Calculated properties

LiPt2Te3 [P-3m1] | r2SCAN+rVV10 | mean atomic volume: 24.7 Å³ per atom
YAg6Zn6 [Immm] | r2SCAN meta-GGA | mean atomic volume: 16.6 Å³ per atom